First-principles data

* Zn+Ti co-substituted AlN in the zinc blende structure (cation site fractions: Zn 16.7%, Ti 16.7%), zero stress, one Al32Zn8Ti8N48 special quasirandom structure (SQS): HSE06 on r2SCAN+rVV10 geometries (remark: not checked against measurements) energy above the wurtzite phase 27.4 meV per formula unit
* a free-standing (110) film of 7 cation layers cut from monoclinic (P21/c) HfO2, bare: r2SCAN+rVV10 (remark: not checked against measurements) mean nearest-neighbor cation–anion distance in cation layer 7 from the face with higher E_vac 2.063 Å